DFT results

Crystal & Space group & Functional & Lowest optical phonon at the zone centre (negative if imaginary) [cm⁻¹] \\
\hline
Ni2Si2TiZr & R3m, No. 160 & DFT (PBEsol) & 147.2 \\
Co2Pt7 & Fmmm, No. 69 & EAM (force field) & 80.96 \\
MoCoPd2 & P4/mmm & MACE-MPA-0 (machine-learned potential) & 60.55 \\
BaF6NaV & P312, No. 149 & SevenNet-l3i5 (machine-learned potential) & 46.67 \\